crystal  space group  functional  MFP above which phonons contribute half of κL at 300 K from the Boltzmann transport equation with r²SCAN+U [nm]  four-phonon scattering fraction for heat-carrying modes at 300 K from the Boltzmann transport equation with r2SCAN+U [%]
orthorhombic Co2FeO4  Imma, no. 74  r2SCAN+U  189.6  3.4
tetragonal spinel Mn3O4  -  r2SCAN+U  59.2  5.0